Computed values

According to ωB97X-D3(BJ), the gas-phase abstraction Zn(C2H5)2 + Cl → Zn(C2H4)(C2H5) + HCl has a C-H distance (reacting bond in the first reactant) of 1.10 Å, a C-H Mayer bond order (reacting bond in the first reactant) of 0.98, a Hirshfeld charge on the Zn in the first reactant of 0.48 e and a Hirshfeld charge on the C at the reaction site in the first reactant of -0.14 e.
At the transition-state theory on HSE06-D3(BJ)//r²SCAN+rVV10 with a CCSD(T) cluster correction level, the etch step (*O)2SiF2 + H2(g) → (*O)SiHF2 + *OH (H2 breaking the Si-O back bond) on hydroxylated α-quartz SiO2(0001) (9.7 geminal silanols/nm²) (1.44 nm² cell) (remark: r2SCAN+rVV10 missed its lab check on barriers; a higher saddle may lie on the way; a lower path may exist) shows a log10 of the rate of crossing the barrier in s⁻¹ (from the gas at 1 Torr, per free site, 25 °C) of -42.7, a log10 of the rate of crossing the barrier in s⁻¹ (from the gas at 1 Torr, per free site, 250 °C) of -22.7 and a log10 of the rate of crossing the barrier in s⁻¹ (from the gas at 1 Torr, per free site, 600 °C) of -12.0.
According to harmonic transition-state theory on rev-vdW-DF2, the bond-breaking step that turns adsorbed AlFI2 into adsorbed AlFI plus iodine adatom on Al/Co-terminated CoAl(110) (remark: this method missed its lab check on barriers; an adsorbate has partly split) has a log10 of the forward rate constant in s⁻¹ (200 °C) of 10.7, a log10 of the forward rate constant in s⁻¹ (300 °C) of 11.0 and a log10 of the forward rate constant in s⁻¹ (400 °C) of 11.2.
At the r²SCAN+rVV10 level, the etch reaction ZnCl2(s) + 2 Hacac(g) → Zn(acac)2(g) + 2 HCl(g) of bulk ZnCl2 (Pna21) shows an overall reaction energy per atom removed of 1.83 eV.
At the r²SCAN on r²SCAN+rVV10 geometries level, one CO2 molecule in amorphous phase of Si4O5N2 (at one cell's lowest site, centred 2.55 Å from the nearest atom of the undisturbed glass, closest contact C to O 2.62 Å) (remark: not checked against measurements; a learned potential made the glass; for the intact gas, which may also react with the glass) shows a solution energy (from the free gas, negative if bound) of 0.02 eV.
According to ωB97M-V/SMD//B3LYP-D4, the aqueous-phase reaction between HF and Ge(GeH3)3(SiH2OH) forming SiH2F(OH) and GeH(GeH3)3 (undissociated molecules at 1 mol/L in pure water, no explicit solvent) (remark: checked against only a few measurements; the continuum hydrates HF too weakly) has a Gibbs energy of reaction at 25 °C of -122.7 kJ/mol and an electronic energy of reaction of -112.5 kJ/mol.
At the r²SCAN+rVV10//rev-vdW-DF2 level, the reaction MoBr4(g) + 1/2 Si2H6(g) → Mo(s) + SiBr4(g) + 3/2 H2(g) (remark: this method missed its lab check, putting depositions too far uphill) shows an electronic reaction energy of -1.97 eV, a reaction free energy with each gas at 1 bar (200 °C) of -2.28 eV, a reaction free energy with each gas at 1 bar (300 °C) of -2.33 eV and a reaction free energy with each gas at 1 bar (400 °C) of -2.39 eV.
At the HSE06 (relaxed in HSE06) level, the N-for-O substitution in amorphous In-Zn oxide with 5 In to every 1 Zn (at an O site originally bonded to In at 2.04 Å, In at 2.11 Å, In at 2.15 Å) (remark: a learned potential made the glass; not checked against measurements, and a related check on crystals missed; one site in one model) shows a transition level below conduction band (+1/0) of 0.91 eV, a transition level below conduction band (0/-1) of 0.30 eV, a transition level above valence band (+1/-1) of 1.22 eV, a transition level above valence band (+1/0) of 0.92 eV and a transition level above valence band (0/-1) of 1.53 eV.
At the ωB97X-D3(BJ) level, the transition state of the gas-phase protolysis SiF4 + CH3OH → SiF3OCH3 + HF (singlet path) shows a Si-F distance (breaking bond) of 1.92 Å, a Si-F Mayer bond order (breaking bond) of 0.61, a H-O distance (breaking bond) of 1.18 Å, a H-O Mayer bond order (breaking bond) of 0.48, a Si-O distance (forming bond) of 1.73 Å and a Si-O Mayer bond order (forming bond) of 0.88.
At the binary-encounter-Bethe (BEB) theory on Hartree-Fock orbitals with an ωB97M-V threshold level, gaseous TeS (name: tellurium monosulfide) (remark: not checked against measurements) shows a total electron-impact ionization cross section at 10 eV of 0.396 Å², a total electron-impact ionization cross section at 12 eV of 1.37 Å², a total electron-impact ionization cross section at 15 eV of 3.14 Å², a total electron-impact ionization cross section at 20 eV of 5.41 Å², a total electron-impact ionization cross section at 30 eV of 7.87 Å² and a total electron-impact ionization cross section at 50 eV of 9.15 Å².
At the HSE06 level, Y2Ir3Ge5 (Ibam) (r2SCAN structure, axes c < a < b) shows a ballistic conductance per area (across the (111) plane) of 0.250 ×10¹⁵ S/m².
According to RPBE//rev-vdW-DF2, C2H5 transfer from adsorbed Al(N(CH3)2)(C2H5) to the Al-terminated Al3Ti(110) surface leaving adsorbed Al(N(CH3)2) (remark: this method puts whole depositions too far uphill) has a reaction energy (each species adsorbed separately) of 0.83 eV.
At the B2GP-PLYP-D3(BJ)//ωB97X-D3(BJ) level, NbI(g) + e⁻ → Nb⁻(g) + I(g) (remark: not checked against measurements; includes a large, rough spin-orbit shift; an atom's spin-orbit lowering may be too small) shows a thermochemical threshold energy at 0 K of 2.67 eV.
At the PBEsol level, Pca2₁ Hf0.5Zr0.5O2 with 12.5% B on cation sites, compensated by vacancies on 3.12% of O sites (stress-free, one quasi-random Hf14Zr14B4O62 cell, single domain, axis 1 the long one and 3 along the polarization as counted from fluorite) (remark: not checked against measurements) shows an elastic constant C11 of 290 GPa, an elastic constant C22 of 289 GPa, an elastic constant C33 of 334 GPa, an elastic constant C23 of 97 GPa, an elastic constant C13 of 95 GPa and an elastic constant C12 of 96 GPa.
At the HSE06 on r²SCAN geometries level, an O atom (bonded to 1 In and 3 Zn; 3.00 Å from the defect) at interstitial H (charge -1; as H on metal; nearest metals Ga at 1.6 Å, Zn at 2.3 Å, Zn at 2.5 Å, In at 3.1 Å and Ga at 3.1 Å) in amorphous InGaZnO4 (cooled at 270 K/ps) (remark: such values missed their lab check; a learned potential made the glass; usually not the lowest form at this charge) shows a quadrupole coupling C_Q of ¹⁷O of 2.39 MHz.
According to scalar-relativistic MP2, an isolated pair of neutral C and Pt atoms (lowest electronic state found, classical scattering by the repulsive part of the potential, by centre-of-mass energy) (remark: not checked against measurements; far from CCSD(T), as second order isn't enough) has a momentum-transfer cross section (at 100 eV) of 2.56 Å², a momentum-transfer cross section (at 300 eV) of 1.61 Å², a momentum-transfer cross section (at 1000 eV) of 0.824 Å² and a momentum-transfer cross section (at 3000 eV) of 0.386 Å².